Simulation summary

HSE03 predicts that the (11-20) ordered Cd0.5Zn0.5S surface (space group P3m1) (3.9 Å thick film) has a theoretical band gap of 3.6 eV.
hybrid DFT (HSE06) predicts that Ga_{Cd} in a sheet of CdI2 (cadmium(II) iodide) (sublattice concentration 1/12) has an ionization potential of 5.8 eV.
When SnSe (Pnma) is measured, the band gap is 0.9 eV (approximate). HSE06@PBE gives alpha-tin(II) selenide (space group Pnma) a theoretical band gap of 1.0 eV.
DFT (r2SCAN) predicts that the (10-10) surface of Ti3Nb3Bi2 (space group R32) (6.5 Å film) (remark: doubtful: it includes the strain energy of another functional's geometry) has a surface energy of 1.6 J/m2.
DFT (PBEsol) gives the (100) Ge2 La1 Ni2 surface (space group I4/mmm) (8.3 Å thick film) a density of states within about 0.2 eV of the Fermi level of 0.683 states/eV per atom.
MACE-MPA-0+D3(BJ) (machine-learned potential) gives a sheet of In6Te3SeS2 an energy of mixing from In2TeSe and In2TeS as such sheets of 1.154 meV/atom.
DFT (PBE) gives an ultrathin sheet of ordered In0.5Ga0.5S (remark: doubtful: the cell and its end members may not have kept one structure) an energy of mixing from InS and GaS as such sheets of 9.484 meV/atom.
DFT (PBE) gives the (010) facet of TiSi2 (titanium disilicide) (space group Immm) (8.5 Å thick film) a mean distance to the nearest neighbour of 2.610 Å, a distance between the film's outermost nuclei of 6.903 Å and a shortest distance between two atoms of 2.566 Å.
DFT (r2SCAN) gives the (11-20) facet of Be (beryllium) (space group P6_3/mmc) (13.6 Å thick film) a density of states within about 0.2 eV of the Fermi level of 0.078 states/eV per atom.
DFT (PBE) gives C1 Nb2 O1 (space group P-6m2) an elastic constant C33 of 587.3 GPa and an elastic constant C44 of 160.8 GPa.
DFT (PBEsol) predicts that Cs2PtCl3I3 (space group R3m) has a theoretical band gap of 1.1 eV.
PET-OMAD-S (machine-learned potential) gives Hg_{i}⁰ in ordered Cd0.5Hg0.5Te (space group P-4m2) (32-atom simulation cell, with respect to the elemental phases) a formation energy of 1.2 eV.
DFT (PBE) predicts that Al2GaP3 (space group Cmc21) has a density of 2.870 g/cm³, a mean distance to the nearest neighbour of 2.381 Å, a lattice constant a of 11.66 Å, a lattice constant b of 6.729 Å, a lattice constant c of 6.389 Å and a mean distance from Ga to its 4 nearest neighbours of 2.388 Å.
DFT (LDA) gives bcc elemental tin (space group Im-3m) (remark: doubtful) a density of states within about 0.4 eV of the Fermi level of 0.555 states/eV per atom.
PET-OMat-S+D3(BJ) (machine-learned potential) gives an ultrathin sheet of ordered Sb2S1.5Te1.5 (space group Cm) (3 ML) a cleavage energy of 0.4 J/m2.
DFT (PBEsol) predicts that the (100) surface of TiGeSb (space group P4/nmm) (9.2 Å film) has a surface energy of 1.5 J/m2.
DFT (r2SCAN) predicts that the (11-20) Al1 As3 Ga2 surface (space group P3m1) (10.0 Å thick film) has an ionization potential of 5.3 eV.
PET-OMat-S (machine-learned potential) predicts that V_{Cr}⁰ (site 2 of 4) in ordered Cr2S1.5Se1.5 (space group R3) (30-atom simulation cell, with respect to the elemental phases) has a formation energy of 1.4 eV.
DFT (r2SCAN) gives Ta_{Nb} in NbS (niobium(II) sulfide) (space group P-6m2) (25% Ta substitution) a lattice constant a of 3.292 Å, a lattice constant c of 3.312 Å, a mean distance from the doped site to its 6 nearest neighbours of 2.517 Å and a change in volume per atom of -0.337 %.
HSE06@PBE predicts that the (11-20) ordered Hg0.5Zn0.5S surface (space group P3m1) (5.9 Å thick film) has an ionization potential of 6.7 eV.
rev-vdW-DF2 gives Bi4Se4IBr3 (space group Pm) a formation energy of -0.6 eV/atom.
DFT (LDA) predicts that Mo1 Se3 Te1 W1 (space group P3m1) has a theoretical widest gap near the Fermi level of 0.633 eV and a theoretical gap between filled and empty levels of 0.633 eV.
PBE+D3(BJ) gives a slab cut parallel to the (11-20) plane of Al1 Ga1 P1 Sb1 (roughly 8 angstroms thick, using the ordered phase's crystallographic axes) an ionization potential of 5.1 eV.
PBE0 predicts that Ge2 Hf1 O8 Sn1 (space group I-4) has a theoretical widest gap near the Fermi level of 4.586 eV and a theoretical gap between filled and empty levels of 4.586 eV.
DFT (PBEsol) predicts that the (010) surface of PtPdSi2 (space group Pmc21) (12.0 Å film) has a work function of 4.8 eV.
PET-MAD-S 1.6 (machine-learned potential) predicts that the (010) surface of Mo2C (space group Pbcn) (9.0 Å film) has a surface energy of 3.1 J/m2.
MACE-MPA-0 (machine-learned potential) predicts that Ag1 Cu2 Sn1 (space group Cmcm) has a lowest optical phonon at the zone centre (negative if imaginary) of 48.36 cm⁻¹.
DFT (PBEsol) gives the (10-10) C2 Ta1 Ti1 surface (space group R-3m) (5.4 Å thick film) a surface energy of 4.2 J/m2.
DFT (PBEsol) gives ordered AlAs0.75P0.25 (space group P-43m) a formation energy of -0.5 eV/atom.
DFT (PBE) predicts that the (110) L10 NiZn surface (9.6 Å thick film) has a density of states within about 0.2 eV of the Fermi level of 0.463 states/eV per atom.
DFT (PBEsol) predicts that Sb substituting for Sn (site 1 of 2) in MgCdSn2O6 (space group R3) (1 in 8) has a lattice constant a of 5.414 Å, a lattice constant c of 14.45 Å, a mean distance from the doped site to its 6 nearest neighbours of 2.036 Å and a change in volume per atom of 0.784 %.
DFT (LDA) predicts that ordered Si0.5Ge2.5N4 (space group Pm) (remark: doubtful: it includes the strain energy of another functional's geometry) has an energy of mixing from Si3N4 and Ge3N4 in the P63/m structure of 6.278 meV/atom.